Calculated properties

Q: What does ωB97X-D3(BJ) give for gaseous HC3N⁺ (doublet, cation of: cyanoacetylene)?
A: The highest Hirshfeld spin population on one C atom that bears no H is 0.19 and the Hirshfeld atomic spin population of nitrogen is 0.39.